Calculated properties

compound  space group  system  functional  remark  result
Cu7NaO4  C2/m  -  DFT (PBEsol)  doubtful  harmonic mean of the directional hole effective masses 0.988 m_e
Bi2Si3O9  P63/m  at 2 GPa  DFT (PBEsol)  -  harmonic mean of the directional hole effective masses 1.661 m_e
CaI4Tl2  C2/m  -  DFT (r2SCAN)  -  harmonic mean of the directional hole effective masses 2.332 m_e; arithmetic mean of the Voigt and Reuss shear moduli 6.83 GPa; E_VRH 16.99 GPa; Voigt-Reuss-Hill Poisson ratio ν_VRH 0.244; longitudinal wave speed cL in a polycrystal 1.940 km s⁻¹
CdGa2N2O4Zn3  P1  -  DFT (r2SCAN)  -  harmonic mean of the directional hole effective masses 0.521 m_e
BaHfN2O8  P-3m1  -  SCAN  doubtful  harmonic mean of the directional hole effective masses 2.656 m_e
Lu2O7TaY  Cmcm  +1.5% isotropic strain within the (001) plane  DFT (r2SCAN)  -  harmonic mean of the directional hole effective masses 1.590 m_e; ΔE vs. the undeformed cell 5.200 meV per atom; mean in-plane stress (negative in compression) 4.721 GPa
Ga4Al3InAs6Sb2  Cm  -1.2% uniaxial strain along [100]  DFT (r2SCAN)  -  harmonic mean of the directional hole effective masses 0.145 m_e; ΔE vs. the undeformed cell 1.208 meV per atom; axial stress under uniaxial loading (tensile positive) -1.247 GPa
BaPb2Te3  P-3m1  -0.5% isotropic strain within the (0001) plane  rMS-RPBEl  -  harmonic mean of the directional hole effective masses 0.326 m_e; ΔE vs. the undeformed cell 0.325 meV per atom; mean in-plane stress (negative in compression) -0.237 GPa
Xe  Fm-3m  -  rVV10  doubtful  harmonic mean of the directional hole effective masses 1.128 m_e
LiAgAl2Se4  I-42m  -  TASK  doubtful  harmonic mean of the directional hole effective masses 1.095 m_e
HoKSe2  R-3m  -  r²SCAN+SOC  -  harmonic mean of the directional hole effective masses 0.411 m_e; highest spin moment of any atom 3.762 Bohr magnetons; largest magnitude of the atomic orbital moment μL 0.990 Bohr magnetons
C16H22Br6F2N2Sn  P-1  -  DFT (LDA)  doubtful  harmonic mean of the directional hole effective masses 3.875 m_e